Simulation summary

- gaseous MoCp(CO)⁻, quintet, anion of: carbonyl(cyclopentadienyl)molybdenum: ωB97M-V//ωB97X-D3(BJ) (remark: the singlet is spin-contaminated, so the true gap may differ much; a ground state's spin is unsure) electronic energy of the singlet relative to the quintet 0.15 eV
- bare RuAl (110) substrate, surface Ru atom (bonded to 6 Al and 4 Ru, and to 2 C and Ru of the adsorbate; 0.3 Å above the adsorbate-free surface's top heavy atom; one of 2 alike) beside intact adsorbed (2,4-dimethylpentadienyl)(ethylcyclopentadienyl)ruthenium, areal coverage of 1.00 per square nanometer: RPBE ΔSCF on r2SCAN+rVV10 geometries (remark: its lab check passed, but had no case like this; partly dissociated, with a bond stretched by over 18%) core-level Ru 3d5/2 binding-energy shift (relative to the substrate's own line) 0.52 eV
- the aqueous cleavage of the Si-O bond of Si(OH)3-OGa(OH)2(H2O) (a cluster model of a silicate of Ga) by HF2⁻, 3 further explicit waters, etchant at 1 mol/L, associative path: ωB97M-V/C-PCM//B3LYP-D4 (remark: this method missed its lab check; the change with temperature is unreliable; the metal has fewer neighbors than in many solids, so may react far more easily than its film; the metal may hold too few waters; forms with a further bridge, which can be much lower, were left out) log10 of the Eyring rate per bond in s⁻¹ (80 °C, 1 mol/L of etchant) 6.8
- Zr5RuSb3 [P63/mcm], r2SCAN structure: r2SCAN + Boltzmann transport with a constant mean free path (remark: this method missed its lab check; the mean Hall coefficient's sign depends on the scattering that is assumed; the bands' parts of the mean Hall coefficient nearly cancel, so unequal scattering could change even its sign) ordinary weak-field Hall coefficient at 295 K (negative if electron-like) (field along a) 3.02 ×10⁻¹⁰ m³/C, ordinary weak-field Hall coefficient at 295 K (negative if electron-like) (field along c) -3.99 ×10⁻¹⁰ m³/C, ordinary weak-field Hall coefficient at 295 K (negative if electron-like) (averaged over directions) 0.681 ×10⁻¹⁰ m³/C
- transition structure for the gas-phase conversion of MoOF4 and SiH3OH into MoO(OSiH3)F3 and HF, singlet path; second reactant: a molecular model of a lone silanol, in its smallest model; surface modeled: silica: ωB97X-D3(BJ) magnitude of the imaginary frequency 696 cm-1, total Hirshfeld charge on the first reactant's atoms -0.06 e
- amorphous InGaZnO4, O atom (neighbours Ga at 1.87 Å (which has 5 O), Ga at 1.91 Å (4 O), In at 2.19 Å (5 O), In at 2.38 Å (6 O)), defect-free, quenched sample 3, 1 eV broadening, energy scale calibrated to ZnO's measured peak: r2SCAN with half a core hole (remark: not checked against measurements; a learned potential made the glass) peak cross-section of the O K-edge absorption (1st of 2 peaks) 1.15 Mb, peak cross-section of the O K-edge absorption (2nd of 2 peaks) 0.82 Mb
- gas-phase ion-pair formation e⁻ + Te(NH2)(NEtMe) → Te(NEtMe)⁺ + NH2⁻ + e⁻: PBE0-D3(BJ)//ωB97X-D3(BJ) (remark: not checked against measurements; a ground state's spin is unsure) thermochemical threshold energy at 0 K 8.95 eV
- rock salt AlN with Gd on 4.17% of the cation sites, stress-free, one quasi-random Al46Gd2N48 cell: LDA (remark: the same calculation in HSE06 missed its lab check; 4f levels left out) calculated band gap (counting any defect levels) 3.76 eV
- 4H-SiC, cobalt on the silicon site, 2b site, CN = 4 (C), d_avg = 1.89 Å: r2SCAN with HSE06 band edges (remark: this method missed its lab check) highest stable charge 1 e, lowest stable charge -2 e
- wurtzite AlN, oxygen interstitial defect, charge 0, Cs symmetry, local vibrational mode: the only one: HSE06 at r2SCAN's lattice harmonic wavenumber 1118 cm-1
- (111) surface of diamond covered with hydrogen except at the reaction site, reaction C2H4(g) → C2H4* (addition to dangling bonds; one C atom bonds to the bare site) at a bare C atom, H adsorbed on a neighbouring C atom, 0.88 nm² slab cell: r2SCAN+rVV10 C-C distance at the transition state (a bond that the reaction forms) 2.28 Å, lower bound on the transition state's imaginary frequency 304 cm-1
- the reaction CCHCHCHCCC* → CCCHCHCCC* + H* on Mo(110): rev-vdW-DF2 (remark: the barrier may be far too high, as the path may not begin at the reactant's lowest pose) C-H distance in the transition state (breaking bond) 1.51 Å, magnitude of the transition state's imaginary frequency (rigid slab) 843 cm-1, net Bader charge on the adsorbate in the transition state -2.91 e, zero-point correction to the forward barrier -0.13 eV
- SiOCH, modeled as methylated amorphous SiO2 with 2.8 Si-CH3 and 1.4 OH per nm², reaction [C2H3O2]* + Ta(NMe2)5 → NMe2* + [C2H3O2]Ta(NMe2)4 (Ta(NMe2)5 = pentakis(dimethylamido)tantalum) at a full inhibitor layer of acetic acid (bound by AcOH + OH* → C2H3O2* + H2O; 0.7 per nm²), surface cell area 1.45 nm², p = 10 Pa: transition-state theory on r2SCAN+rVV10 (remark: not checked against measurements; one patch of a glass that a learned potential made; the slab may have a lower form; with estimated vibrations) log10 of the net rate per site in s⁻¹, ignoring competing reactions (150 °C) -19.7, log10 of the net rate per site in s⁻¹, ignoring competing reactions (250 °C) -16.3, log10 of the net rate per site in s⁻¹, ignoring competing reactions (350 °C) -14.0
- decomposition of adsorbed Al(CH3CH(CH2)CH3)2Cl to adsorbed Al(CH3CH(CH2)CH3)2 and adsorbed Cl on γ-TiAl(110) with Al termination: optB88-vdW//rev-vdW-DF2 (remark: this method puts whole depositions too far uphill) reaction energy (each species adsorbed separately) 0.17 eV
- an O dangling bond (backed by two Al) near the interface of amorphous Al2O3 on monolayer MoS2, 1.7 Å into the amorphous Al2O3 from interface 1: HSE06+D3(BJ) (remark: one site in one model; the glass itself may hold the carrier; this method missed its lab check) transition level above valence band of monolayer MoS2 (0/-1) 0.14 eV
- the gas-phase dissociation MoCp(NH2)2⁻ → MoCp(NH2) + NH2⁻: ωB97M-V//ωB97X-D3(BJ) (remark: not checked against measurements; a ground state's spin is unsure) dissociation energy at 0 K 2.99 eV
- clean Si(001)-2×1, strained by −3.0% in its plane, reaction P (adatom) + Si (top layer) → P (top layer) + Si (adatom) (an adatom's exchange into the top layer), 2.22 nm² cell: rev-vdW-DF2//r2SCAN+rVV10 (remark: not checked against measurements) activation barrier 0.89 eV, reverse barrier 0.54 eV
- H2F3⁻-mediated Si–O bond scission in aqueous Si(CH3)3-OSi(OH)3 (a molecular model of a silylated oxide or low-dielectric-constant film), 3 additional explicit waters, etchant concentration 1 mol/L, associative mechanism, alternative to the lowest-energy path located: LC-ωPBE-D3(BJ)/SMD//B3LYP-D4 (remark: this method missed its lab check) Gibbs energy barrier at 25 °C (largest rise from the reactants or any minimum reached first) 94.2 kJ/mol
- amorphous 1:3:6 indium-gallium-zinc oxide, O atom (neighbours Ga at 1.87 Å (which has 3 O), Ga at 1.96 Å (5 O), Zn at 2.19 Å (4 O), In at 2.32 Å (6 O); 4.8 Å from the defect) at an O vacancy holding one H (charge 0; as H on metal; the missing O was bonded to 1 Ga and 3 Zn; nearest metals Ga at 1.8 Å, Zn at 1.9 Å, Zn at 2.2 Å, Zn at 2.7 Å and Zn at 3.3 Å): HSE06 on r2SCAN geometries (remark: a learned potential made the glass; this form is never the stable one in HSE06) net s spin on the atom (in its PAW sphere) 0.005 electrons, net p spin on the atom (in its PAW sphere) 0.049 electrons
- gaseous Al(NMe3), name: (trimethylamine)aluminium: binary-encounter-Bethe (BEB) theory on Hartree-Fock orbitals with an ωB97M-V threshold (remark: not checked against measurements) electron-impact ionization rate coefficient (Maxwellian electrons, kT = 2 eV) 7.7e-15 m³/s, electron-impact ionization rate coefficient (Maxwellian electrons, kT = 3 eV) 2.2e-14 m³/s, electron-impact ionization rate coefficient (Maxwellian electrons, kT = 5 eV) 6.3e-14 m³/s, electron-impact ionization rate coefficient (Maxwellian electrons, kT = 10 eV) 1.8e-13 m³/s
- gaseous SeCl(NEtMe), name: chloro(ethylmethylamido)selenium: ωB97M-V without VV10//ωB97X-D3(BJ) (remark: not checked against measurements) mean static electronic polarizability 13.5 Å³
- clean (110) facet of W, (cyclopentadienyl)tris(dimethylamido)hafnium adsorbed on a full inhibitor layer of trimethylamine (bound by NMe3 → C3H8N* + ½ H2; 3.4 per nm²), less one molecule per cell,, in-plane cell area 1.48 nm²: r2SCAN+rVV10 shortest distance from the molecule's H to the surface's W 3.02 Å, height of the precursor's Hf above the undisturbed layer's top heavy atom 2.7 Å, net Bader charge of the adsorbed molecule -0.06 e
- a regular Si-O bond near the interface of SiO2 on the polar faces of 4H-SiC, 1.7 Å into the amorphous SiO2 from interface 1, the Si face, (0001), of 4H-SiC against SiO2, total charge 0, reaction: Si-O + H2 → Si-H + H-O: HSE06 (remark: one path at one site in one model; not checked against measurements) forward barrier 2.98 eV, reverse barrier 1.21 eV, reaction energy (final less initial state) 1.77 eV
- reaction CH3NH* → CH3* + NH* on Si-terminated IrSi(011) (axes b < a < c): optB88-vdW//rev-vdW-DF2 (remark: the same calculation in rev-vdW-DF2 missed its lab check) activation barrier from the adsorbed reactant 2.72 eV